## (10-10)-oriented Zr2Pd4ZnAl surface [P-3m1, trigonal], 3.7 Å thick film
HSE06 results
remark: doubtful: it includes the strain energy of another functional's geometry
surface energy: 2.0 J m-2

## (100)-oriented Mg3SSe2 surface [Immm, orthorhombic], 3.8 Å thick film
PBEsol results
surface energy: 0.6 J m-2

## SrAuSn2 [Cmcm], (001) surface, 7.0 Å film
PBEsol results
surface energy: 0.7 J m-2

## (010)-oriented Ta4NbGe3 surface [I4/mcm, tetragonal], 10.1 Å thick film
r2SCAN results
surface energy: 2.6 J m-2